* interstitial H in amorphous In-Ga-O with an In/Ga atomic ratio of 1/2, 180-atom model no. 5: r2SCAN + transition-state theory (remark: a learned potential made the glass; the activation energy is too high, to judge by measurements) log10 defect diffusivity (cm²/s), 100 °C, EF at conduction band minimum, trapping at q = -1 -17.5, log10 defect diffusivity (cm²/s), 200 °C, EF at conduction band minimum, trapping at q = -1 -13.9, log10 defect diffusivity (cm²/s), 300 °C, EF at conduction band minimum, trapping at q = -1 -11.6, log10 defect diffusivity (cm²/s), 400 °C, EF at conduction band minimum, trapping at q = -1 -10.1
* O-vacancy defect in an a-In-Ga-O film composition of In:Ga = 1:5 (atomic), 180-atom model no. 6: r2SCAN + transition-state theory (remark: a learned potential made the glass; not checked against measurements; corrected for the glass's own relaxation) log10 defect diffusivity (cm²/s), 100 °C, EF at conduction band minimum, trapping at q = 0 -27.4, log10 defect diffusivity (cm²/s), 200 °C, EF at conduction band minimum, trapping at q = 0 -21.8, log10 defect diffusivity (cm²/s), 300 °C, EF at conduction band minimum, trapping at q = 0 -18.2, log10 defect diffusivity (cm²/s), 400 °C, EF at conduction band minimum, trapping at q = 0 -15.7
* O-site vacancy in a low-density amorphous InGaZnO₄ model (4.75 g/cm³), 168-atom model no. 5: HSE06 + transition-state theory with r2SCAN prefactors (remark: a learned potential made the glass; not checked against measurements; corrected for the glass's own relaxation) log10(D [cm²/s]) (q = +2, T = 100 °C) -20.8, log10(D [cm²/s]) (q = +2, T = 200 °C) -16.7, log10(D [cm²/s]) (q = +2, T = 300 °C) -14.0, log10(D [cm²/s]) (q = +2, T = 400 °C) -12.1
* interstitial H in amorphous Ga-Zn-O with an Ga/Zn atomic ratio of 1/2, 156-atom model no. 4: HISS + transition-state theory with r2SCAN prefactors (remark: a learned potential made the glass; the activation energy is too high, to judge by measurements) log10 defect diffusivity (cm²/s), 100 °C, EF at conduction band minimum, trapping at q = -1 -21.4, log10 defect diffusivity (cm²/s), 200 °C, EF at conduction band minimum, trapping at q = -1 -17.2, log10 defect diffusivity (cm²/s), 300 °C, EF at conduction band minimum, trapping at q = -1 -14.4, log10 defect diffusivity (cm²/s), 400 °C, EF at conduction band minimum, trapping at q = -1 -12.4
* interstitial hydrogen in amorphous indium gallium zinc oxide (In:Ga:Zn = 5:1:3), 168-atom model no. 6: HISS + transition-state theory with r2SCAN prefactors (remark: a learned potential made the glass; the activation energy is too high, to judge by measurements) log10(D [cm²/s]) (q = +1, T = 100 °C) -21.1, log10(D [cm²/s]) (q = +1, T = 200 °C) -16.5, log10(D [cm²/s]) (q = +1, T = 300 °C) -13.5, log10(D [cm²/s]) (q = +1, T = 400 °C) -11.5
* O-vacancy defect in an a-Ga-Zn-O film composition of Ga:Zn = 2:1 (atomic), 168-atom model no. 5: DD-PBE0 + transition-state theory with r2SCAN prefactors (remark: a learned potential made the glass; not checked against measurements; a lower path may be missing) log10(D [cm²/s]) (q = +2, T = 100 °C) -22.3, log10(D [cm²/s]) (q = +2, T = 200 °C) -18.1, log10(D [cm²/s]) (q = +2, T = 300 °C) -15.4, log10(D [cm²/s]) (q = +2, T = 400 °C) -13.6
* interstitial H in amorphous In-Ga-Zn oxide (In:Ga:Zn = 1:4:1), 174-atom sample no. 5: DD-PBE0 + transition-state theory with r2SCAN prefactors (remark: a learned potential made the glass; the activation energy is too high, to judge by measurements) log10 defect diffusivity (cm²/s), 300 °C, EF at conduction band minimum, trapping at q = -1 -14.6
* interstitial H in amorphous In2O3, 180-atom sample no. 5: r2SCAN + transition-state theory (remark: a learned potential made the glass; the activation energy is too high, to judge by measurements) log10(D [cm²/s]) (q = +1, T = 100 °C) -18.0, log10(D [cm²/s]) (q = +1, T = 200 °C) -14.4, log10(D [cm²/s]) (q = +1, T = 300 °C) -12.1, log10(D [cm²/s]) (q = +1, T = 400 °C) -10.5
* interstitial H in amorphous In-Zn-O with an In/Zn atomic ratio of 1/3, 153-atom model no. 2: r2SCAN + transition-state theory (remark: a learned potential made the glass; the activation energy is too high, to judge by measurements) log10(D [cm²/s]) (q = +1, T = 100 °C) -20.4, log10(D [cm²/s]) (q = +1, T = 200 °C) -16.2, log10(D [cm²/s]) (q = +1, T = 300 °C) -13.4, log10(D [cm²/s]) (q = +1, T = 400 °C) -11.5
* oxygen vacancy in amorphous indium–gallium–zinc oxide (In:Ga:Zn atomic ratio 3:2:1), 174-atom model no. 5: DD-PBE0 + transition-state theory with r2SCAN prefactors (remark: a learned potential made the glass; not checked against measurements) log10 defect diffusivity (cm²/s), 100 °C, EF at conduction band minimum, trapping at q = 0 -26.0, log10 defect diffusivity (cm²/s), 200 °C, EF at conduction band minimum, trapping at q = 0 -20.6, log10 defect diffusivity (cm²/s), 300 °C, EF at conduction band minimum, trapping at q = 0 -17.0, log10 defect diffusivity (cm²/s), 400 °C, EF at conduction band minimum, trapping at q = 0 -14.5
* an O vacancy in amorphous In-Ga-Zn oxide (In:Ga:Zn = 3:1:1), mean over samples: r2SCAN + transition-state theory (remark: a learned potential made the glass; not checked against measurements) log10 defect diffusivity (cm²/s), 100 °C, EF at conduction band minimum, trapping at q = 0 -18.5, log10 defect diffusivity (cm²/s), 200 °C, EF at conduction band minimum, trapping at q = 0 -15.0, log10 defect diffusivity (cm²/s), 300 °C, EF at conduction band minimum, trapping at q = 0 -12.7, log10 defect diffusivity (cm²/s), 400 °C, EF at conduction band minimum, trapping at q = 0 -11.1
* oxygen vacancy in amorphous indium–gallium–zinc oxide (In:Ga:Zn atomic ratio 1:3:2), 168-atom model no. 4: DD-PBE0 + transition-state theory with r2SCAN prefactors (remark: a learned potential made the glass; not checked against measurements; corrected for the glass's own relaxation) log10 defect diffusivity (cm²/s), 100 °C, EF at conduction band minimum, trapping at q = 0 -38.6, log10 defect diffusivity (cm²/s), 200 °C, EF at conduction band minimum, trapping at q = 0 -30.5, log10 defect diffusivity (cm²/s), 300 °C, EF at conduction band minimum, trapping at q = 0 -25.3, log10 defect diffusivity (cm²/s), 400 °C, EF at conduction band minimum, trapping at q = 0 -21.5
* oxygen vacancy in amorphous indium–gallium–zinc oxide (In:Ga:Zn atomic ratio 1:2:1), 171-atom model no. 5: HSE06 (relaxed in HSE06) + transition-state theory with r2SCAN prefactors (remark: a learned potential made the glass; not checked against measurements; corrected for the glass's own relaxation) log10(D [cm²/s]) (q = +2, T = 100 °C) -22.3, log10(D [cm²/s]) (q = +2, T = 200 °C) -17.8, log10(D [cm²/s]) (q = +2, T = 300 °C) -14.9, log10(D [cm²/s]) (q = +2, T = 400 °C) -12.9
* interstitial H in amorphous In-Ga-O with an In/Ga atomic ratio of 1/1, 180-atom model no. 7: DD-PBE0 + transition-state theory with r2SCAN prefactors (remark: a learned potential made the glass; the activation energy is too high, to judge by measurements) log10(D [cm²/s]) (q = +1, T = 100 °C) -23.5, log10(D [cm²/s]) (q = +1, T = 200 °C) -18.8, log10(D [cm²/s]) (q = +1, T = 300 °C) -15.6, log10(D [cm²/s]) (q = +1, T = 400 °C) -13.4
* O-vacancy defect in an a-In-Zn-O film composition of In:Zn = 5:1 (atomic), 174-atom model no. 3: HSE06 + transition-state theory with r2SCAN prefactors (remark: a learned potential made the glass; not checked against measurements; corrected for the glass's own relaxation) log10(D [cm²/s]) (q = +2, T = 100 °C) -19.1, log10(D [cm²/s]) (q = +2, T = 200 °C) -15.2, log10(D [cm²/s]) (q = +2, T = 300 °C) -12.6, log10(D [cm²/s]) (q = +2, T = 400 °C) -10.8
* O-vacancy defect in an a-In-Zn-O film composition of In:Zn = 1:1 (atomic), average of all samples: HSE06 (relaxed in HSE06) + transition-state theory with r2SCAN prefactors (remark: a learned potential made the glass; not checked against measurements) log10 defect diffusivity (cm²/s), 100 °C, EF at conduction band minimum, trapping at q = 0 -18.3, log10 defect diffusivity (cm²/s), 200 °C, EF at conduction band minimum, trapping at q = 0 -14.9, log10 defect diffusivity (cm²/s), 300 °C, EF at conduction band minimum, trapping at q = 0 -12.6, log10 defect diffusivity (cm²/s), 400 °C, EF at conduction band minimum, trapping at q = 0 -11.1